Task: estimate the PBEsol on r2SCAN geometries result for the model's 3 O atoms bonded to three Hf and one Ta in the monoclinic HfO2(001) in a stack of monoclinic HfO2(001) sandwiched between TaC(001) electrodes (remark: atoms' shifts narrowly missed their lab check; one small model of the interface; the shift's zero is unsure by a few tenths of an eV).
Answer: mean ΔE_B(O 1s) (initial state, relative to mean E_B at 3–5.5 Å from the metal in monoclinic HfO2(001)) 0.03 eV, minimum initial-state (IS) core-level shift ΔE_IS of O 1s, with the mean binding energy 3 to 5.5 Å away from the metal in monoclinic HfO2(001) taken as zero -0.02 eV and highest initial-state ΔE_B(O 1s) relative to the mean E_B between 3 and 5.5 Å from the metal in monoclinic HfO2(001) 0.06 eV

Q: What does PBEsol ΔSCF on r2SCAN+rVV10 geometries give for an O atom (in C8H21HfO4; bonded to C and Hf; one of 3 alike) of reacted Hf(OEt)4 (turned into C8H21HfO4 (with H from the slab, on O)) on α-cristobalite SiO2(101) with 4.9 single silanols per nm² (coverage 0.61 per nm²) (remark: its lab check passed, but had no case like this; other products may be lower)?
A: The O 1s core-electron binding energy (CEBE) from the adsorbate-free substrate's vacuum level on a scale anchored to one measured line is 536.28 eV and the O 1s binding energy shift relative to the substrate peak is -1.67 eV.